DFT results

Task: estimate the r2SCAN meta-GGA result for ordered Mg₀.₂₅Cd₀.₂₅Hg₀.₅S (Pm).
Answer: density 5.531 g/cm^3, mean nearest-neighbour distance 2.503 angstrom, lattice parameter a 6.748 angstrom, lattice constant b 4.151 angstrom, c-axis lattice parameter 7.140 angstrom and ∠(a, c) of the conventional cell 90.08 degrees

Q: What does r2SCAN meta-GGA give for V₂TiSiC₄ (P3m1) (under uniaxial strain of +0.75% in the [0001] direction)?
A: The V/N is 11.6 Å³ per atom.